{"formula": "GeBiSbS4", "sg": "R3m", "xc": "LDA", "computed widest gap near the Fermi level [eV]": 0.239, "computed gap between filled and empty levels [eV]": 0.239}
{"formula": "Sn2Si4C3Ge3", "sg": "P3m1", "xc": "PBE", "density of states within about 0.4 eV of the Fermi level [states/eV per atom]": 0.113}
{"formula": "La3Pd3As4", "sg": "I-43d", "xc": "r2SCAN+SOC", "density of states within about 0.4 eV of the Fermi level [states/eV per atom]": 0.752}
{"formula": "Si3H", "case": "2D form", "xc": "HSE06", "computed widest gap near the Fermi level [eV]": 1.533, "computed gap between filled and empty levels [eV]": 1.533}
{"formula": "SOD-MgO", "case": "(001) face, film thickness 3.8 Å", "xc": "PBE", "work function [eV]": 4.0, "lab value": "MgO (Fm-3m): work function = 4.4 eV"}
{"formula": "ordered Ga0.4Al0.6As0.6Sb0.4", "sg": "R3m", "case": "(11-20) face, film thickness 6.2 Å", "xc": "PET-OMat-S (machine-learned potential)", "surface energy [J/m2]": 0.5}
{"formula": "In3Sb3SeS5Te3", "case": "2D form", "xc": "LDA", "remark": "doubtful", "ionization potential [eV]": 6.1}
{"formula": "AlFe2Si", "sg": "Fm-3m", "xc": "LDA", "density of states within about 0.2 eV of the Fermi level [states/eV per atom]": 0.773, "mean Fermi velocity [10⁵ m/s]": 3.220}